{"formula": "gas-phase dissociative electron attachment e⁻ + LaCp2(SH) → LaCp2 + SH⁻", "xc": "ωB97M-V//ωB97X-D3(BJ)", "remark": "not checked against measurements", "thermodynamic energy threshold E_thr at 0 K [eV]": 1.88}
{"formula": "corundum (aluminium oxide)", "case": "nickel interstitial (Ni_i), total magnetization (μB): 1 for q = -1, 0 for q = -2", "xc": "DFT-HSE06", "remark": "one charge is never the lowest (negative U); one vibration describes it poorly; from an extrapolated curve; such barriers missed their lab check, and real ones can be far lower", "Eb (Marcus), electron capture, q = -1 [eV]": 0.05}
{"formula": "NiCp(NO) adsorbed on Ni-terminated δ-Ni2Si(100) (axes b < a < c) precovered with 5.7 CH3 per nm²", "case": "slab cell with a surface area of 1.05 nm²", "xc": "rev-vdW-DF2", "remark": "the layer rearranges into a higher form than its reference, and a lower one may exist", "nearest-neighbour distance from adsorbate Ni to surface Ni [Å]": 2.36, "shortest Ni–Si bond length between adsorbate and surface [Å]": 2.47, "shortest C–Ni bond length between adsorbate and surface [Å]": 2.11, "shortest N–Ni bond length between adsorbate and surface [Å]": 1.77, "maximum Ni–C bond distance in the adsorbate [Å]": 2.25, "longest C–C bond in the adsorbed species [Å]": 1.45}
{"formula": "Si(111), with one Br on each top Si atom", "case": "etch step F(g) → F (on the site's own Si), with none of the surface's bonds parted (the first reaction of F• near the Si-Si back bond of (*Si)3SiBr), 1.15 nm² cell", "xc": "HSE06-D3(BJ)//r²SCAN+rVV10", "remark": "not checked against measurements; its electronic state is in doubt", "energy of the product relative to the separated reactants [eV]": -2.20}
{"formula": "beta-Ga2O3", "sg": "C2/m", "case": "Ti on Ga's site, charge 0, spin 1/2, on the Ga site with 6 O at a mean 2.00 Å, about Cs symmetry", "xc": "DFT-HSE06", "total spin population on the Ga atoms [electrons]": 0.02, "total spin population on the O atoms [electrons]": 0.08, "total spin population on the Ti atoms [electrons]": 0.90}
{"formula": "vanadium disilicide (VSi2)", "sg": "P6_222", "case": "oxygen interstitial (O_i), ground-state configuration, O adjacent to 2 Si and 2 V", "xc": "DFT-r2SCAN", "O vibrational energy ħω (lowest of three modes, frozen host lattice) [meV]": 62, "ħω_2 of O in the frozen host (ω1 ≤ ω2 ≤ ω3) [meV]": 72, "vibrational quantum hν of O in a rigid host (stiffest of three modes) [meV]": 84}
{"formula": "H_i in a-In-Ga-Zn-O (In:Ga:Zn = 2:1:3)", "case": "N = 162 atoms, sample 1", "xc": "r²SCAN + transition-state theory", "remark": "a learned potential made the glass; not checked against measurements", "isotope ratio of diffusion coefficients DH/DD at T = 100 °C": 1.6, "isotope ratio of diffusion coefficients DH/DD at T = 200 °C": 1.4, "isotope ratio of diffusion coefficients DH/DD at T = 300 °C": 1.3, "isotope ratio of diffusion coefficients DH/DD at T = 400 °C": 1.3}
{"formula": "amorphous In-Zn-O with In:Zn = 1:3", "case": "Zn atom (bonded to 4 O; 2.63 Å from the defect) at interstitial H (charge -1; as a hydroxyl; nearest metals In at 2.5 Å, Zn at 2.5 Å, Zn at 2.6 Å, Zn at 2.6 Å and Zn at 2.7 Å)", "xc": "HSE06 on r²SCAN geometries", "remark": "such values missed their lab check; a learned potential made the glass; it may ionize in a larger cell; metals trap two of the electrons, and in HSE06 such forms are almost never as stable as charge +1; includes a lasting rearrangement of the glass", "⁶⁷Zn C_Q [MHz]": 23.2}
{"formula": "the aqueous cleavage of the Si-O bond of Si(C6H5)(OH)2-OSiH3 (a cluster model of a low-k film or a silane's monolayer) by H3PO4", "case": "3 further explicit waters, etchant at 1 mol/L, associative path", "xc": "ωB97M-V/C-PCM//B3LYP-D4", "remark": "this method missed its lab check; in ωB97M-V/SMD it lies below a neighboring minimum, so is no barrier from that side", "activation free energy from the separated reactants to the first transition state (Si–O bond formation) at 25 °C [kJ/mol]": 45.1}
{"formula": "antipolar orthorhombic (Pbca) ZrO2 with Ca on 6.25% of the cation sites and compensating vacancies on 3.12% of the O sites", "case": "clamped to the polar phase's (001) plane at +2% biaxial strain, in its own lowest orientation, one quasi-random Zr30Ca2O62 cell", "xc": "HSE06 on r²SCAN+rVV10 geometries", "remark": "not checked against measurements", "calculated band gap (counting any defect levels) [eV]": 5.13}
{"formula": "bare Rh(111)", "case": "ordered monolayer of the phosphonic acid C8H19O3P (R-PO(OH)2 → RPO3* + H2, R = octyl), 4.02 molecules per nm², 1 per cell", "xc": "optB88-vdW on rev-vdW-DF2 geometries", "remark": "this kind of calculation missed its lab check; such changes were mostly too negative; noisy by about 0.05 eV", "ΔΦ [eV]": -0.99}
{"formula": "Al(111) (clean surface)", "case": "ordered monolayer of the sulfonic acid C8H18O3S (R-SO3H → RSO3* + ½ H2, R = octyl), packing density 3.63 molecules/nm², 1 per supercell", "xc": "rev-vdW-DF2", "remark": "not checked against measurements; a thicker slab binds a little more weakly", "average reaction energy per adsorbate (uncoated surface and gas as reference, negative = favourable) [eV]": -2.75, "reaction energy per unit area relative to the uncoated surface and gas-phase molecules (negative = favorable) [eV/nm²]": -10.0}
{"formula": "monoclinic HfO2", "sg": "P21/c", "case": "Ba on Hf's site next to Ta on Hf's site, net spin 1 μB at charge +2 and 0 μB at charge +1", "xc": "r²SCAN + one-dimensional multiphonon theory with HSE06 coupling", "remark": "one charge would lose its carrier to a band; the host also self-traps holes; from an extrapolated curve; such values missed their lab check badly, and real capture can be far faster", "hole capture cross section by direct multiphonon emission at 300 K for the defect in charge state +1 [cm²]": 2.3e-21}
{"formula": "amorphous In-Ga-Zn-O (In:Ga:Zn = 3:2:1)", "case": "O atom (bonded to 1 In and 3 Ga; 2.42 Å from the defect) at interstitial H (charge -1; as H on metal; nearest metals In at 1.8 Å, Ga at 2.0 Å, Zn at 2.0 Å, Ga at 2.8 Å and Ga at 3.1 Å)", "xc": "DFT-r2SCAN", "remark": "not checked against measurements; a learned potential made the glass; usually not the lowest form at this charge; without the cell's charged background, about 0.2 eV higher per unit of positive charge; with the core hole its sign may differ", "ΔEB(O 1s, initial state) with respect to the pristine-film O average [eV]": 0.29, "O 1s BE shift (initial state only, same atom, defective minus pristine) [eV]": -0.29}
{"formula": "amorphous SiO2 on amorphous InGaZnO4 (model 2)", "case": "Si atom (bonded to 3 O at 1.59 Å and 1 F at 1.64 Å; bonded to the added F; 1.7 Å into the amorphous SiO2 from the interface) at an O vacancy with added F (charge +1; 0.5 Å into the amorphous SiO2 from the interface) in a stack", "xc": "DFT-HSE06", "remark": "one small model of the interface; includes a wider rearrangement of the stack", "ground-state IAO charge of Si [e]": 1.89}
{"formula": "alpha-quartz silicon dioxide", "case": "potassium-hafnium pair (K_i–Hf_Si), charge +1, atom: Hf with 4 O at 1.91 to 1.97 Å, part of the defect", "xc": "r²SCAN ΔSCF", "remark": "such values missed their lab check, which had only other elements; the frozen core may make Hf's shifts 10 to 20% too large", "Hf 4f XPS chemical shift vs. Hf on the Si site (q = 0) [eV]": 0.85, "initial-state contribution to the Hf 4f core-level shift relative to substitutional Hf on the Si site in charge state 0 [eV]": 0.86, "final-state contribution to the Hf 4f core-level shift relative to Hf on the Si site in charge state 0 [eV]": -0.01}
{"formula": "amorphous In-Ga-Zn-O (In:Ga:Zn = 2:3:1)", "case": "O atom (bonded to 1 In and 2 Ga at 1.85 to 2.11 Å), non-defective cell, melt-quench realization 5", "xc": "DFT-r2SCAN", "remark": "such values missed their lab check; a learned potential made the glass", "C_Q(¹⁷O) [MHz]": -2.81, "asymmetry parameter of the nuclear quadrupole interaction": 0.88}
{"formula": "wolfram (W)", "sg": "Im-3m", "case": "ordered alloy with Pt substituting for 1 of 16 W atoms, W15Pt (Pm-3m), neutral cell, [100] uniaxial tension with lateral and shear stresses relaxed", "xc": "DFT-r2SCAN", "remark": "not checked against measurements; earlier instabilities weren't tested", "theoretical tensile strength, taken at the first true-stress peak [GPa]": 23.3, "engineering tensile strain at peak stress [%]": 15, "change in ideal tensile strength relative to the pure host [%]": -27.8}
{"formula": "BAs", "sg": "F-43m", "case": "Y on B's site at the coherent twin boundary on (111), a rotation twin, charge 0", "xc": "r²SCAN (VASP)", "remark": "not checked against measurements", "E_seg at the site nearest the fault plane, negative for binding [eV]": 0.014, "ΔE_seg (most favorable site near the fault, negative = segregation favored) [eV]": -0.233, "change in the fault energy per 1% of sites (of the B sites, estimated for a dilute random solution) [mJ/m²]": 2.8}
{"formula": "gaseous NbCl5(OH2)", "case": "name: aquapentachloroniobium", "xc": "binary-encounter-Bethe (BEB) theory on G0W0 levels//ωB97X-D3(BJ)", "remark": "not checked against measurements", "peak electron-impact total ionization cross section (TICS) [Å²]": 24.3, "electron energy at the ionization cross section maximum [eV]": 70}
{"formula": "clean (110) surface of GaAs", "case": "surface As atom (bonded to 3 Ga, and to Si of the adsorbate; 0.4 Å below the adsorbate-free surface's top heavy atom) beside reacted SiHCl3 (split into Cl2HSi (on As) and Cl (on Ga)), θ = 0.74 nm⁻²", "xc": "r²SCAN ΔSCF on r²SCAN+rVV10 geometries", "remark": "its lab check passed, but had no case like this; its calibration, in a metal, may not carry over; other products may be lower", "As 3d5/2 BE (vs. E_vac of the adsorbate-free surface, one-point calibration to experiment) [eV]": 46.21}
{"formula": "reaction of the OH⁻ anion with Ti(OH)3–OTi(OH)3 (model compound for TiO2) that cleaves the Ti–O linkage in water", "case": "hydrolysis in 1 M etchant with 2 extra explicit solvent waters", "xc": "ωB97M-V/C-PCM//B3LYP-D4", "remark": "this method missed its lab check; includes the metal's uptake of water; the metal may hold too few waters; forms with a further bridge, which can be much lower, were left out", "Gibbs energy change ΔG for forming the prereaction complex from the separated reactants at 25 °C [kJ/mol]": -67.6, "Gibbs energy of activation Δ‡G from separated reactants (titanium–oxygen bond cleavage, T = 25 °C) [kJ/mol]": -27.7, "Gibbs free energy of the product complex relative to the separated reactants at 25 °C [kJ/mol]": -39.5}
{"formula": "tungstic oxide (WO3)", "sg": "P2_1/c", "case": "barium-on-tungsten substitution (BaW), under the most favourable growth conditions for the dopant, Δμ_Ba = -6.87 eV and Δμ_W = -5.96 eV relative to the elemental phases", "xc": "r²SCAN with HSE06 band edges", "remark": "not converged with the cell's size; not checked against measurements", "formation energy E_f of the defect with charge 0 for a Fermi level at the top of the valence band [eV]": 7.49, "formation energy E_f of the defect with charge -1 for a Fermi level at the top of the valence band [eV]": 9.72, "formation energy E_f of the defect with charge -2 for a Fermi level at the top of the valence band [eV]": 10.95, "formation energy E_f of the defect with charge -3 for a Fermi level at the top of the valence band [eV]": 13.59, "formation energy E_f of the defect with charge -4 for a Fermi level at the top of the valence band [eV]": 15.39, "defect formation energy at mid-gap [eV]": 7.49}
{"formula": "ZrC", "sg": "Fm-3m", "case": "dissolved Ag, rich limits set by the pure elements or spontaneous vacancies, ignoring other compounds", "xc": "PBEsol on r²SCAN geometries", "remark": "the same calculation in r2SCAN missed its lab check", "equilibrium activation energy for diffusion by the C vacancy mechanism, relative to its most stable site (Zr-rich limit) [eV]": 3.11, "equilibrium activation energy for diffusion by the C vacancy mechanism, relative to its most stable site (C-rich limit) [eV]": 4.08}